DFT results

DFT (r2SCAN) run on purple plague (Al2Au), (111)-oriented surface, film thickness 10.4 Å finished: surface energy σ = 1.23 J m⁻²
DFT-PBEsol run on (11-20)-oriented TaC surface (P6_3/mmc), film thickness 3.7 Å (remark: doubtful: it includes the strain energy of another functional's geometry) finished: surface energy σ = 2.47 J m⁻²; vs experimental value: TaC (phase not stated): mean surface energy 1.29 J/m² (1373 K)
PET-OMat-S (machine-learned potential) run on (010)-oriented AlAuC2N4 surface (C2/m), film thickness 4.8 Å finished: surface energy σ = 0.21 J m⁻²
DFT (LDA) run on (110)-oriented GaInAlPSb2 surface (C222_1), film thickness 17.2 Å (remark: doubtful: it includes the strain energy of another functional's geometry) finished: surface energy σ = 0.75 J m⁻²
PBE+SOC run on clausthalite (PbSe), (110)-oriented surface, film thickness 8.6 Å (remark: doubtful: it includes the strain energy of another functional's geometry) finished: surface energy σ = 0.30 J m⁻²
DFT-PBEsol run on ZrTiO4 (P21), (001) surface, 5.1 Å film finished: surface energy σ = 2.29 J m⁻²
r2SCAN+D3(BJ) run on (110)-oriented rutile-type IrO2 surface, film thickness 6.3 Å finished: surface energy σ = 1.97 J m⁻²
DFT (LDA) run on (110)-oriented NiFeB surface (Fmmm), film thickness 5.3 Å (remark: doubtful: it includes the strain energy of another functional's geometry) finished: surface energy σ = 3.01 J m⁻²
revPBE run on (110)-oriented AlZnMn2 surface (P4/mmm), film thickness 5.8 Å (remark: doubtful: it includes the strain energy of another functional's geometry) finished: surface energy σ = 1.81 J m⁻²
PET-OMat-S (machine-learned potential) run on (11-20)-oriented CuSi2P3 surface (P3m1), film thickness 7.5 Å finished: surface energy σ = 0.52 J m⁻²
DFT-PBE run on (100)-oriented NiSb2 surface (Pnnm), film thickness 10.4 Å finished: surface energy σ = 0.97 J m⁻²
PET-MAD-S 1.6 (machine-learned potential) run on (010)-oriented TiZrSi2 surface (P2_1/m), film thickness 3.7 Å finished: surface energy σ = 1.90 J m⁻²
PBEsol+U run on (010)-oriented brookite TiO2 surface (Pbca), film thickness 4.6 Å (remark: doubtful: it includes the strain energy of another functional's geometry) finished: surface energy σ = 1.11 J m⁻²; vs experimental value: TiO2 (brookite, Pbca): mean surface energy 1 J/m² (calorimetry)
MACE-MPA-0 (machine-learned potential) run on (101)-oriented MgBa2 surface (I4/mcm), film thickness 8.4 Å finished: surface energy σ = 0.26 J m⁻²
PET-OMat-S (machine-learned potential) run on Hf2TiC3 (Cmmm), (010) surface, 20.3 Å film finished: surface energy σ = 1.67 J m⁻²
DFT-PBEsol run on (001)-oriented orthorhombic BaCl2 surface (Pnma), film thickness 9.4 Å finished: surface energy σ = 0.27 J m⁻²
MACE-MPA-0 (machine-learned potential) run on (100)-oriented Al3N2As surface (Imm2), film thickness 8.2 Å finished: surface energy σ = 1.09 J m⁻²
rigid-ion Morse (force field) run on (010)-oriented GeSiO4 surface (Cmmm), film thickness 6.1 Å finished: surface energy σ = 1.68 J m⁻²
r2SCAN+D3(BJ) run on (11-20)-oriented Al2InN2As surface (P3m1), film thickness 3.5 Å finished: surface energy σ = 0.72 J m⁻²
DFT-PBEsol run on (110)-oriented CsCl-type AlFe surface, film thickness 6.1 Å (remark: doubtful: it includes the strain energy of another functional's geometry) finished: surface energy σ = 2.44 J m⁻²
DFT-PBEsol run on C49 TiSi2 (Cmcm), (001) surface, 3.6 Å film finished: surface energy σ = 1.96 J m⁻²
DFT-PBE run on Na4IrO4 (I4/m), (001) surface, 9.4 Å film (remark: doubtful: it includes the strain energy of another functional's geometry) finished: surface energy σ = 0.44 J m⁻²
MACE-MPA-0 (machine-learned potential) run on (111)-oriented Fe surface (Fm-3m), film thickness 5.9 Å finished: surface energy σ = 2.31 J m⁻²; vs experimental value: Fe (bcc, Im-3m): mean surface energy 2.1 J/m²
DFT-PBEsol run on Y2Si3N4O3 (P-421m), (100) surface, 11.5 Å film (remark: doubtful: it includes the strain energy of another functional's geometry) finished: surface energy σ = 2.51 J m⁻²